Simulation summary

Calculations on ZrSrTe4 (Cmcm) with HSE yield a calculated E_g^SOC of 0.00 eV.